DFT results

Q: What does RPBE give for the (0001) surface plane of ordered Mg0.75Cd0.25 (P63/mmc, No. 194) (5.1 Å film)?
A: The specific surface energy is 0.61 J/m².

Task: estimate the DFT-PBEsol result for the (0 1 0) surface plane of ZrP2 (Pnma, No. 62) (5.2 Å film).
Answer: specific surface energy 1.47 J/m²